1. AlPO4 [I-4], (100) surface, 7.6 Å film: DFT (PBE) (remark: doubtful: it includes the strain energy of another functional's geometry) surface energy 1.0 J/m2
2. Pb4SnS2Te3 [C2/m], neutral Sn-on-Te antisite (site 1 of 2), 30-atom cell, from the pure elements: DFT (PBEsol) (remark: doubtful: the cell's symmetry or starting geometry may have kept it from a lower structure) defect formation energy 1.9 eV